orthorhombic AgTlTe(210) surface (Pnma) | r2SCAN+rVV10 (remark: perhaps lowered by a distortion) | specific surface energy 0.44 J m-2
rhombohedral CdBi2Te4(0001) surface (R-3m) | r2SCAN+rVV10 | specific surface energy 0.16 J m-2
hexagonal HfN (hafnium(III) nitride) (P63/mmc), (10-11) surface | r2SCAN | specific surface energy 2.33 J m-2
monoclinic InIrBa3 (P21/c) | r2SCAN+rVV10 | theoretical density 6.35 g/cm³ | formation energy with respect to competing phases 65 meV per atom | cohesive energy 3.70 eV atom⁻¹ | D(EF) 0.74 per eV per atom
cubic Ga4Co4Ho3 (I-43m) | revTPSS (remark: 4f moments left out) | net spin moment 0.00 μ_B/atom
orthorhombic AlHf4C2 (Cmcm), isolated Cl solute atom | r2SCAN | solution energy of Cl on the C site -1.47 eV | ΔH_sol(Cl on C site) at saturation 1.49 eV | relaxation volume of Cl on the C site 8.6 Å³
monoclinic TaLi5O5 (C2/m) | G0W0 with the Bethe-Salpeter equation (from r2SCAN) | G0W0-BSE energy of the first direct exciton 5.41 eV | calculated Eb of the optical-gap exciton 1.19 eV
Zr15N16 (P-1) | HSE06 | calculated electronic band gap 0.00 eV
Cu3HfTe4 (P-43m) | r2SCAN | incompressibility 33 GPa
wurtzite CdTe (P63mc), interstitial Si | r2SCAN+rVV10 | relaxation volume of one Si interstitial 15.5 Å³ | net cell magnetic moment change ΔM for one added Si atom 0.00 Bohr magnetons
CuV6O15 (P1) | r2SCAN | equilibrium crystal shape (ECS) elongation 1.2 | flatness of the crystal's equilibrium form 1.66 | relative area of the most exposed facet family in the Wulff construction 46 % | average surface energy γ_avg of the Wulff particle 0.476 J m-2 | E_form (5 nm NP) -2.323 eV atom⁻¹ | particle sphericity from the Wulff construction 0.83
triclinic RuSn15Bi16O56 (P-1) | r2SCAN (remark: the magnetic order is undecided) | largest atom-resolved magnetic moment 1.16 Bohr magnetons | volume magnetization μ0M 0.02 T